Calculated properties

r²SCAN+rVV10 gives copper(I) bromide (110) [F-43m] on top of scandium aluminate (100) [Pnma] a work of separation of 0.751 J/m², a shortest distance across of 1.87 Å and an interface dipole of 1.23 eV.
r²SCAN+rVV10 gives niobium carbide (100) [Fm-3m] on top of beryllium telluride (110) [F-43m] (remark: this method failed a lab check: work of separation) a work of separation of 0.582 J/m².
r²SCAN+rVV10 gives Im-3m W(110) on P6/mmm SrPd5(10-10) a work of separation of 4.56 J/m², a shortest distance across of 2.53 Å and a contact potential of -0.347 eV.
r²SCAN+rVV10 predicts that Fm-3m Ir(111) on P-3m1 MgO2H2(0001) (remark: this method failed a lab check: work of separation) has a work of separation of 0.496 J/m².